When an O atom (neighbours Ga at 1.85 Å (which has 4 O), In at 2.07 Å (4 O), In at 2.16 Å (5 O); 2.84 Å from the defect) at an O vacancy (charge +2; the missing O was bonded to 1 In, 1 Ga and 1 Zn; nearest metals Ga at 1.8 Å, Zn at 1.8 Å, In at 2.2 Å, Zn at 2.8 Å and Zn at 3.3 Å) in low-density non-crystalline InGaZnO4 (mass density 5.53 g/cm³) (1 eV broadening, energies calibrated against the measured ZnO peak) is calculated with r²SCAN with a full core hole (remark: not checked against measurements; a learned potential made the glass), the peak cross-section of the O K-edge absorption (1st of 4 peaks) is 0.86 Mb, the peak cross-section of the O K-edge absorption (2nd of 4 peaks) is 0.87 Mb, the peak cross-section of the O K-edge absorption (3rd of 4 peaks) is 0.51 Mb and the peak cross-section of the O K-edge absorption (4th of 4 peaks) is 0.44 Mb.